2H-MoS2 (P63/mmc) substitutionally doped with niobium to 5.8×10²⁰ cm⁻³ (3.12% of the molybdenum sites), bulk layered material, ordered neutral dopants, lattice constants fixed at pristine r2SCAN+rVV10 values, SOC neglected by HSE06 on r2SCAN+rVV10 geometries (remark: this method missed its lab check) -> calculated change in the band gap (undoped host with as many holes in jellium) -0.048 eV, optical effective mass (undoped host with as many holes in jellium) 0.764 m_e, unscreened plasma energy (undoped host with as many holes in jellium) 1.02 eV
reactant complex (RC) for the insertion reaction TiF4 + SiHCl → Ti(SiHClF)F3 in the gas phase, spin-zero state by r2SCAN-D4//ωB97X-D3(BJ) (remark: not checked against measurements) -> enthalpy at 298 K relative to the separated reactants -54.5 kJ/mol
ferroelectric Pca2_1 Hf0.5Zr0.5O2(001) film sandwiched between Ta-terminated TaN(111) electrodes under short-circuit conditions, ordered-alloy film of 8 cation layers, rocksalt TaN strained to the film lattice, monodomain with sharp interfaces, P relative to cubic fluorite, 1/2 H added per outermost cation at the top interface, P directed toward the top electrode by PBEsol on r2SCAN+rVV10 geometries (remark: not checked against measurements; an electrode reconstructed; an electrode reconstructed in the reference capacitor) -> shift of the top interface's electron barrier from the stoichiometric interface's -0.72 eV
β-Ga2O3, defect pair of Hf at the Ga position and a vacant Ga site, charge -1, spin 1/2, on the Ga site with 4 O at a mean 1.84 Å and the Ga site with 4 O at a mean 1.84 Å, about Cs symmetry, nucleus: Ga with 4 O at 1.83 to 1.86 Å, 4.28 Å from the atom with the most spin by HSE (remark: this charge is never the stable one) -> quadrupole coupling eQVzz/h of ⁶⁹Ga 15.5 MHz, field-gradient asymmetry η 0.86, net spin on the atom (in its Voronoi cell) 0.000 electrons
uncovered (111) face of copper, I atom (bonded to 3 Cu of the surface; one of 3 alike) of reacted InI3 (split into In (on Cu) and 3 × I (on Cu)), surface coverage 1.14 nm⁻² by r2SCAN ΔSCF on r2SCAN+rVV10 geometries (remark: not checked against measurements; other products may be lower) -> core-level I 3d5/2 binding-energy shift (relative to I bonded to In in gaseous InI3, after adding the adsorbate-free surface's work function) -2.07 eV, initial-state part of the I 3d5/2 shift (relative to I bonded to In in gaseous InI3, after adding the adsorbate-free surface's work function) 0.46 eV, final-state (screening) part of the I 3d5/2 shift (relative to I bonded to In in gaseous InI3, after adding the adsorbate-free surface's work function) -2.53 eV
hydroxylated α-Al2O3(1-102), with 4.1 terminal OH and 4.1 bridging OH per nm², etch step HF(g) → F (on 1 Al) + H (on 1 O) (HF splitting its H-F bond, starting over Al and O), 1.22 nm² cell by r2SCAN+rVV10 -> zero-point correction to the reaction energy (from the separated reactants to the product) 0.12 eV
one additional Ag atom in an amorphous SiOₓ network with x = 1.5, average of the lowest-energy sites of the cells by HSE06 on r2SCAN geometries (remark: not checked against measurements; the glass is a bond-switching model; charge or spin leaves the guest in some cells) -> transition level above valence band (+1/0) 2.00 eV, transition level above valence band (0/-1) 2.68 eV
amorphous In-Ga oxide (In:Ga = 1:2), O atom (bonded to 1 In and 3 Ga at 1.83 to 2.60 Å), defect-free, quenched sample 4 by LAK on r2SCAN geometries (remark: such values missed their lab check; a learned potential made the glass; the sign means little, as η is near 1) -> quadrupole coupling C_Q of ¹⁷O 2.52 MHz